Calculated properties

ωB97M-V//ωB97X-D3(BJ) predicts that the gas-phase dissociation BCl2(OEt)⁺ → BCl(OEt) + Cl⁺ (remark: not checked against measurements) has a dissociation energy at 0 K of 7.61 eV. ωB97M-V//ωB97X-D3(BJ) gives GeH₂Br₂⁻(g) → GeH₂Br(g) + Br⁻(g) (remark: not checked against measurements) a dissociation energy at 0 K of 1.38 eV. ωB97M-V//ωB97X-D3(BJ) gives the gas-phase dissociation SiF3(StBu)⁻ (in loosely held pieces) → SiF3 + StBu⁻ (remark: not checked against measurements) a dissociation energy at 0 K of 3.01 eV. ωB97M-V//ωB97X-D3(BJ) predicts that the gas-phase dissociation AlMe(dmae)⁺ → AlMe⁺ + dmae (dmae: 2-dimethylaminoethoxo) (remark: not checked against measurements) has a dissociation energy at 0 K of 6.88 eV. ωB97M-V//ωB97X-D3(BJ) predicts that the Te(SiH₃) + SiH₃⁺ product channel in the gas-phase dissociation of Te(SiH₃)₂⁺ (remark: not checked against measurements) has a dissociation energy at 0 K of 2.47 eV. ωB97M-V//ωB97X-D3(BJ) predicts that the gas-phase dissociation RuCpCl(CO)⁺ → RuCl(CO)⁺ + Cp (remark: not checked against measurements) has a dissociation energy at 0 K of 4.62 eV. ωB97M-V//ωB97X-D3(BJ) predicts that the reaction AlBr₂I⁺(g) → AlBr₂⁺(g) + I(g) (remark: not checked against measurements) has a dissociation energy at 0 K of 1.05 eV. ωB97M-V//ωB97X-D3(BJ) gives the gas-phase dissociation SiMe(NH2)2⁻ → SiMe(NH2) + NH2⁻ (remark: not checked against measurements) a dissociation energy at 0 K of 2.84 eV. ωB97M-V//ωB97X-D3(BJ) gives the gas-phase dissociation SnCl2(NCMe)⁺ → SnCl(NCMe) + Cl⁺ (NCMe: acetonitrile) (remark: not checked against measurements) a dissociation energy at 0 K of 8.57 eV. ωB97M-V//ωB97X-D3(BJ) predicts that the gas-phase dissociation AlCl2(dmp)⁺ → AlCl(dmp)⁺ + Cl (dmp: 3-dimethylaminopropyl) (remark: not checked against measurements) has a dissociation energy at 0 K of 2.28 eV. ωB97M-V//ωB97X-D3(BJ) gives the reaction MoH₂Cl₂⁺(g, rearranged) → MoHCl₂(g) + H⁺(g) (remark: not checked against measurements; a ground state's spin is unsure) a dissociation energy at 0 K of 7.21 eV. ωB97M-V//ωB97X-D3(BJ) predicts that the gas-phase dissociation RuCp(allyl)⁻ → Ru(allyl)⁻ + Cp (remark: not checked against measurements; a ground state's spin is unsure; spin-contaminated; lacks the spin-orbit correction) has a dissociation energy at 0 K of 4.70 eV. ωB97M-V//ωB97X-D3(BJ) predicts that the reaction PbF₃⁺(g) → PbF₂⁺(g) + F(g) (remark: not checked against measurements) has a dissociation energy at 0 K of 1.99 eV. ωB97M-V//ωB97X-D3(BJ) predicts that the gas-phase dissociation InMeF(dmp)⁺ → InMeF + dmp⁺ (rearranged) (dmp: 3-dimethylaminopropyl) (remark: not checked against measurements) has a dissociation energy at 0 K of 0.60 eV. ωB97M-V//ωB97X-D3(BJ) gives the dissociation of gaseous (SiF₃)₂O⁺ into SiF₃OSiF₂ and F⁺ (parent molecule: hexafluorodisiloxane) (remark: not checked against measurements) a dissociation energy at 0 K of 11.33 eV. ωB97M-V//ωB97X-D3(BJ) predicts that the gas-phase dissociation SnF4(C2H4)⁻ → SnF3(C2H4) + F⁻ (remark: not checked against measurements) has a dissociation energy at 0 K of 3.40 eV.